First-principles data

compound	space group	case	functional	remark	electron affinity χ [eV]	measured
(110)-oriented PbSnTe₂ surface	P4/mmm, No. 123	slab thickness = 9.6 Å	LDA	-	4.13	-
Al4PAs2Sb	R3m	(11-20) surface, 6.1 Å film	GGA-PBEsol	-	5.14	-
tantalum(V) oxide (Ta₂O₅)	Pmmn, No. 59	(010) surface, slab thickness = 13.0 Å	HSE06@PBE	-	3.97	Ta2O5 (phase not stated): electron affinity = 3.3 eV
BeSnAs2	R3m	(11-20) surface, 4.0 Å film	SCAN	-	4.47	-
(010)-oriented Ga₄AlAs₄Sb surface	Cm, No. 8	slab thickness = 8.1 Å	r²SCAN+rVV10	-	4.04	-
(112̄0)-oriented Cu₂AlGaO₄ surface	P3̄m1, No. 164	slab thickness = 7.4 Å	PBE+D3(BJ)	-	3.88	-
H₂Al₂SO₃	-	freestanding sheet	GGA-PBE	doubtful	1.30	-
(112̄0)-oriented PbSb2O6-type calcium metaantimonate surface	P3̄1m, No. 162	slab thickness = 5.3 Å	HSE06@PBE	-	5.04	-
(010)-oriented ordered Ga₀.₅Al₀.₅N surface	Pmc2₁, No. 26	slab thickness = 11.0 Å	GGA-PBE	-	3.61	-
(0001)-oriented Li₂MgPb surface	P6₃/mmc, No. 194	slab thickness = 4.3 Å	GGA-PBEsol	-	2.57	-
Pb₃SnI₈	P2/m, No. 10	freestanding sheet, 1-layer-thick film	LDA	-	4.14	-
(010)-oriented ordered Ga₀.₅Al₁.₅S₃ surface	Cm, No. 8	slab thickness = 5.4 Å	vdW-DF	-	4.05	-
MgC2	I4/mmm	(001) surface, 14.1 Å film	HSE06@PBE	-	4.17	-
ZrO2	Pca21	(100) surface, 7.9 Å film	GGA-PBEsol	doubtful: a label or description may not fit the structure that was computed	3.75	ZrO2 (phase not stated): electron affinity = 2.07 eV
indium(III) arsenide (InAs)	-	slab model of the (110) surface, thickness ~11 Å, Sb replacing the outermost As atoms	HSE06@PBE	-	3.95	-
(112̄0)-oriented InAlSbBi surface	R3m, No. 160	slab thickness = 4.6 Å	PBE+D3(BJ)	-	3.45	-
(112̄0)-oriented CuPt-ordered In₀.₅Ga₀.₅P surface	R3m, No. 160	slab thickness = 6.0 Å	HSE06@PBE	-	4.59	-
NaCl	-	(001) film, about 14 Å thick, with Ag for the outermost Na	r²SCAN	-	3.70	-
Ca3NAs	Pnma	(001) surface, 6.7 Å film	GGA-PBE	-	0.44	-
(010)-oriented Ga₂AlAs₃ surface	Imm2, No. 44	slab thickness = 12.2 Å	optB88-vdW	-	4.12	-
(001)-oriented α-magnesium dihydride surface	P4₂/mnm, No. 136	slab thickness = 6.0 Å	GGA-PBE	-	2.07	-
zinc(II) oxide (ZnO)	-	slab model of the (101̄0) surface, approximately 8 Å thick	PBE+D4	-	4.89	-
NaBiSSe	R3m	(11-20) surface, 4.1 Å film	GGA-PBE	-	2.69	-
TlGaSeTe	R3m, No. 160	freestanding sheet, 2 monolayers	HSEsol	doubtful	3.73	-